According to DFT-HSE06, aragonite-type PbCO₃ has a computed electronic band gap of 4.51 eV. In experiments on it, the band gap is 4.4 eV.

According to r2SCAN, from the Fermi surface, Sr₄In₃Ge (space group Pmm2) has a direction-averaged plasma frequency of 1.39 eV.